At the GFN1-xTB (tight binding) level, S5 Se3 W4 (Pm) (45% unlike-species pairs, Pm ordering) shows an energy relative to the Pm order with 35% unlike pairs of -0.566 meV/atom.